DFT results

Ta2W3Nb2 (space group R-3m) / DFT-r2SCAN / ΔH_f -0.04 eV atom⁻¹
Ir7Ga (space group Fm-3m) / DFT-PBEsol / ΔH_f -0.07 eV atom⁻¹
In5As2P2Sb (space group P1), P1 order with 44% unlike pairs / MS1 (remark: doubtful: it includes the strain energy of another functional's geometry) / ΔH_f -0.20 eV atom⁻¹
Zr2RuCo (space group R-3m) / DFT-PBEsol (remark: not the ground state) / ΔH_f -0.44 eV atom⁻¹
HfFe4Pd (space group F-43m) / DFT-r2SCAN / ΔH_f -0.18 eV atom⁻¹
TaIr (space group Cmcm) / OFR2 / ΔH_f -0.59 eV atom⁻¹
LaHgPb (space group P6_3mc) / DFT-HSE06 / ΔH_f -0.58 eV atom⁻¹
LiAgPb2Cl6 (space group R3) / DFT-PBEsol / ΔH_f -1.15 eV atom⁻¹
ZrNbC2 (space group P4/mmm) / MACE-MPA-0 (machine-learned potential) / ΔH_f -0.72 eV atom⁻¹
WPd7Pt (space group Imm2) / PET-OMat-S (machine-learned potential) / ΔH_f -0.16 eV atom⁻¹
Ca3Ga4Sn2 (space group C2/m) / DFT-PBEsol / ΔH_f -0.51 eV atom⁻¹
Ru2CoPt4Ti (space group P4/mmm) / DFT-r2SCAN (remark: not the ground state) / ΔH_f -0.39 eV atom⁻¹